DFT results

| compound | symmetry | system | functional | remark | total spin moment ms of the cell [μB] | largest local spin magnetic moment μ_spin [μB] |
|---|---|---|---|---|---|---|
| wurtzite SiC | - | Sb_Si defect, 25% Sb doping, -0.75% biaxial strain in the (0001) plane | LDA (VWN) | doubtful | 0.000 | 0.000 |
| Sr3AsCl3 | Pm-3m | neutral H interstitial, 28-atom cell | PBE+D3 | - | 1 | 0.422 |